Calculated properties

Formula & Symmetry & Case & Theory & Result \\
\hline
Bi2Te2Se & - & ultrathin sheet & PBE+rVV10L & hole mass (harmonic mean over directions) 0.349 m_e \\
MnFeCo2 & Imm2, orthorhombic & +2.4% biaxial strain in the (001) plane, other dimensions held & MEAM (force field) & energy relative to the unstrained cell 17.34 meV/atom; mean in-plane stress, positive in tension 9.456 GPa \\